Calculated properties

CsCr2OsO6 (P6322) | PBEsol with spin-orbit coupling in second variation | PBEsol m_orb at the site with the largest local moment -0.034 Bohr magnetons